Simulation summary

Ti$_{8}$AlS$_{9}$ (R3m), far pair / HSE06 hybrid DFT (remark: doubtful: it includes the strain energy of another functional's geometry) / pair interaction energy E$_{int}$ (negative values indicate attraction) 0.018 eV
Al$_{21}$Si$_{2}$P$_{10}$As$_{9}$ (P3), far pair / PET-MAD-S 1.6 (machine-learned potential) / pair interaction energy E$_{int}$ (negative values indicate attraction) 0.082 eV
LiPb$_{5}$Cd$_{2}$Te$_{8}$ (P1), close pair / r2SCAN meta-GGA (remark: doubtful) / pair interaction energy E$_{int}$ (negative values indicate attraction) 0.188 eV
Ta$_{5}$CdS$_{12}$ (P3), far pair / HISS (remark: doubtful: it includes the strain energy of another functional's geometry) / pair interaction energy E$_{int}$ (negative values indicate attraction) -1.472 eV
Sc$_{3}$Hf$_{9}$Al$_{22}$Ga$_{2}$ (P1), middle pair / r2SCAN meta-GGA (remark: doubtful: the reference from which the result counts may be unsound) / pair interaction energy E$_{int}$ (negative values indicate attraction) -0.011 eV
Fe$_{5}$AgGe$_{2}$ (R3m), close pair / CHGNet 0.3.0 (machine-learned potential) / pair interaction energy E$_{int}$ (negative values indicate attraction) -0.138 eV
Pd8Al7Ga (Cmmm), middle pair / HSE06 hybrid DFT (remark: doubtful: it includes the strain energy of another functional's geometry) / pair interaction energy E$_{int}$ (negative values indicate attraction) 0.000 eV
Ta12Ag2Ir13 (Cm), close pair / PET-OMAD-S (machine-learned potential) (remark: doubtful: the cells may differ in a second way, such as a distortion that only some of them made, so their differences needn't come from the stated change) / pair interaction energy E$_{int}$ (negative values indicate attraction) 0.082 eV
RuSi7Ge8 (P-4m2), far pair / GFN1-xTB (tight binding) / pair interaction energy E$_{int}$ (negative values indicate attraction) 0.065 eV
Mg2Hg3Zn2SbTe6 (P1), far pair / r2SCAN meta-GGA (remark: doubtful: the cells may differ in a second way, such as a distortion that only some of them made, so their differences needn't come from the stated change) / pair interaction energy E$_{int}$ (negative values indicate attraction) 0.353 eV
Sc$_{7}$WSi$_{16}$ (P$\bar{1}$), close pair / BEEF-vdW (remark: doubtful: it includes the strain energy of another functional's geometry) / pair interaction energy E$_{int}$ (negative values indicate attraction) 0.008 eV
W$_{4}$NiIr$_{5}$Co$_{6}$ (P1), close pair / HSE06 hybrid DFT (remark: doubtful: it includes the strain energy of another functional's geometry) / pair interaction energy E$_{int}$ (negative values indicate attraction) 0.149 eV
Ga$_{6}$Al$_{15}$Si$_{2}$P$_{19}$ (Cm), close pair / r2SCAN meta-GGA / pair interaction energy E$_{int}$ (negative values indicate attraction) -0.730 eV
Mg$_{3}$Al$_{2}$Pb$_{10}$S$_{15}$ (Cm), far pair / PET-OMat-S (machine-learned potential) (remark: doubtful: the cells may differ in a second way, such as a distortion that only some of them made, so their differences needn't come from the stated change) / pair interaction energy E$_{int}$ (negative values indicate attraction) 0.209 eV
Rh8PbGe5Si2 (P1), middle pair / HSE06 hybrid DFT (remark: doubtful: it includes the strain energy of another functional's geometry) / pair interaction energy E$_{int}$ (negative values indicate attraction) 0.126 eV
Ta$_{8}$CuN$_{9}$ (R3m), close pair / PET-OMAD-S (machine-learned potential) / pair interaction energy E$_{int}$ (negative values indicate attraction) -0.813 eV
TaIr8Al27 (C2/m), middle pair / PET-MAD-S 1.6 (machine-learned potential) / pair interaction energy E$_{int}$ (negative values indicate attraction) 0.073 eV
Ta$_{7}$Nb$_{7}$V$_{7}$C$_{12}$P$_{2}$ (R3), far pair / DFT-LDA (remark: doubtful: it includes the strain energy of another functional's geometry) / pair interaction energy E$_{int}$ (negative values indicate attraction) -0.679 eV
Sr3Ca15Bi2Te16 (P1), far pair / PET-OMat-S (machine-learned potential) / pair interaction energy E$_{int}$ (negative values indicate attraction) 0.448 eV
K$_{6}$Pt$_{3}$Ge$_{2}$C$_{16}$N$_{18}$ (P1), close pair / r2SCAN meta-GGA / pair interaction energy E$_{int}$ (negative values indicate attraction) 0.020 eV
Nb$_{2}$Sb$_{12}$Te$_{21}$ (R$\bar{3}$), far pair / DFT (PBEsol) (remark: doubtful: it includes the strain energy of another functional's geometry) / pair interaction energy E$_{int}$ (negative values indicate attraction) 0.082 eV
Gd$_{2}$Nb$_{2}$PO$_{7}$ (P1), middle pair / HISS (remark: doubtful: it includes the strain energy of another functional's geometry) / pair interaction energy E$_{int}$ (negative values indicate attraction) -3.905 eV
Ga$_{15}$Al$_{9}$Se$_{12}$P$_{2}$S$_{10}$ (Cm), close pair / PBEsol+D3(BJ) (remark: doubtful: it includes the strain energy of another functional's geometry) / pair interaction energy E$_{int}$ (negative values indicate attraction) -1.024 eV
YSb7 (Cm), middle pair / PET-MAD-S 1.6 (machine-learned potential) / pair interaction energy E$_{int}$ (negative values indicate attraction) -0.235 eV